In-Ga-Zn oxide (amorphous, 2:3:1 metal atomic ratio), Ga atom (with a share of the trapped electrons; neighbours O at 1.89, 1.91 and 1.96 Å; nearest metal Ga at 2.49 Å; 2.65 Å from the defect) at interstitial H (charge -1; as a hydroxyl; nearest metals In at 2.3 Å, Ga at 2.5 Å, Ga at 2.6 Å, Ga at 2.7 Å and Zn at 3.0 Å) by LAK on r2SCAN geometries (remark: such values missed their lab check; a learned potential made the glass; metals trap two of the electrons, and in HSE06 such forms are almost never as stable as charge +1; includes a lasting rearrangement of the glass) => ⁷¹Ga QCC (C_Q) -24.5 MHz, η_Q 0.28
4H-SiC(0001) with 1 ML H (one per top Si), reaction Si-H* + InMe3 → Si-InMe2* + CH4 (ligand exchange on a hydrogen-ended surface), 0.98 nm² surface cell by transition-state theory on HSE06-D3(BJ)//r2SCAN+rVV10 (remark: not checked against measurements; on the hexagonally stacked one of this polytype's two terraces) => log10 of the rate constant (s⁻¹) for reaction from the adsorbed state at 300 °C -2.6, log10 of the rate constant (s⁻¹) for reaction from the adsorbed state at 400 °C -0.4